We ran HSE06 on AlSbO4 (space group I41md) and found that its calculated smallest direct band-gap energy Eg,dir is 3.46 eV and its bandgap calculated with spin–orbit coupling (SOC) is 3.46 eV.

When VAuO3 (space group Pnma, #62) is calculated with r2SCAN, the calculated smallest direct band-gap energy Eg,dir is 0.31 eV.

We ran HSE06 on ZnBaOTe (space group Cmcm, #63) and found that its calculated smallest direct band-gap energy Eg,dir is 2.54 eV and its bandgap calculated with spin–orbit coupling (SOC) is 2.29 eV.

When pyrochlore Mn2Y2O7 is calculated with r2SCAN, the calculated smallest direct band-gap energy Eg,dir is 2.12 eV.

When GaSmBa2S5 (space group Ima2, #46) is calculated with HSE06 (remark: 4f levels left out), the calculated smallest direct band-gap energy Eg,dir is 2.83 eV and the bandgap calculated with spin–orbit coupling (SOC) is 2.82 eV.

When TiHfSe3S (space group Pm, #6) is calculated with HSE06, the calculated smallest direct band-gap energy Eg,dir is 0.73 eV, the bandgap calculated with spin–orbit coupling (SOC) is 0.45 eV, the calculated density is 5.31 g/cm3 and the decomposition energy ΔEd (compound minus competing phases) is 26 meV atom⁻¹.

When WIn2N4 (space group R-3, #148) is calculated with HSE06, the calculated smallest direct band-gap energy Eg,dir is 3.15 eV.

When Ti3Mg2O8 (space group P6_3mc, #186) is calculated with HSE06, the calculated smallest direct band-gap energy Eg,dir is 4.57 eV, the calculated density is 3.77 g/cm3 and the decomposition energy ΔEd (compound minus competing phases) is 48 meV atom⁻¹.

When BiAl3Te6 (space group C2/m) is calculated with HSE06, the calculated smallest direct band-gap energy Eg,dir is 1.32 eV and the bandgap calculated with spin–orbit coupling (SOC) is 1.07 eV.

We ran HSE06 on MgZnSe2 (space group P-4m2) and found that its calculated smallest direct band-gap energy Eg,dir is 2.79 eV and its bandgap calculated with spin–orbit coupling (SOC) is 2.65 eV.

We ran HSE06 on Y3RbF10 (space group Fm-3m, #225) and found that its calculated smallest direct band-gap energy Eg,dir is 9.30 eV.

In experiments on Y2O3 (Ia-3), the band gap is 5.6 eV (approximate) and the density is 5.01 g/cm³ (298 K). We ran HSE06 on yttria (Y2O3) (space group R-3c, #167) and found that its calculated smallest direct band-gap energy Eg,dir is 6.22 eV, its calculated density is 5.18 g/cm3 and its decomposition energy ΔEd (compound minus competing phases) is 54 meV atom⁻¹.

We ran r²SCAN+U on Ti6Mg6BaLi2O20 (space group R-3, #148) and found that its calculated smallest direct band-gap energy Eg,dir is 3.89 eV and its bandgap calculated with spin–orbit coupling (SOC) is 3.87 eV.

When Sb2SiO5 (space group C2/c, #15) is calculated with HSE06, the calculated smallest direct band-gap energy Eg,dir is 4.61 eV, the bandgap calculated with spin–orbit coupling (SOC) is 4.59 eV, the calculated density is 5.15 g/cm3 and the decomposition energy ΔEd (compound minus competing phases) is 54 meV atom⁻¹.

When OsSeS (space group P213) is calculated with HSE06, the calculated smallest direct band-gap energy Eg,dir is 0.87 eV and the bandgap calculated with spin–orbit coupling (SOC) is 0.46 eV.

When TlSbO3 (space group P-31c) is calculated with HSE06, the calculated smallest direct band-gap energy Eg,dir is 3.51 eV and the bandgap calculated with spin–orbit coupling (SOC) is 3.41 eV.